Calculated properties

[BEEF-vdW] Zr2TiAl3 (P63/mmc), (10-10) surface, 4.7 Å film: mean density of states in a window of roughly ±0.2 eV centred on E_F = 1.256 states/eV per atom
[PBEsol+D3(BJ)] La₂Mg (No. 63), (001) facet, 11.4 Å film (remark: doubtful: the cells may differ in a second way, such as a distortion that only some of them made, so their differences needn't come from the stated change): mean density of states in a window of roughly ±0.2 eV centred on E_F = 1.303 states/eV per atom
[DFT-HSE06] dinickel boride (No. 225), (311) facet, 8.7 Å film: mean density of states in a window of roughly ±0.2 eV centred on E_F = 0.211 states/eV per atom
[DFT-HSE06] Al₄CoRh₂Ir (No. 166), (101̄0) facet, 4.8 Å film: mean density of states in a window of roughly ±0.2 eV centred on E_F = 0.336 states/eV per atom, spin polarization P close to the Fermi level = -12.75 %, highest spin magnetic moment among all atomic sites = 1.950 Bohr magnetons
[DFT (LDA)] Cu₂Y₂O₅ (No. 12), (100) facet, 17.2 Å film: mean density of states in a window of roughly ±0.2 eV centred on E_F = 0.306 states/eV per atom
[r2SCAN+SOC] MgHfPtPd (F-43m), (110) surface, 11.4 Å film (remark: doubtful): mean density of states in a window of roughly ±0.2 eV centred on E_F = 0.561 states/eV per atom
[DFT (LDA)] Al₂Ti₂Hf, thin (100)-oriented layer, about 7 Å thick (on the ordered crystal's own axes), with Mg for the outermost Al (remark: doubtful): mean density of states in a window of roughly ±0.2 eV centred on E_F = 1.452 states/eV per atom
[BLYP] In₆La₅Sr (No. 71), (100) facet, 8.3 Å film: mean density of states in a window of roughly ±0.2 eV centred on E_F = 1.160 states/eV per atom